Computed values

Compound & Space group & Method & Formation energy per atom [eV atom⁻¹] \\
\hline
cubic Ni$_{7}$Pt & Fm-3m & r2SCAN & -0.04 \\
Cd2Zn2TeSe3 & C2 & r²SCAN+rVV10 & -0.70 \\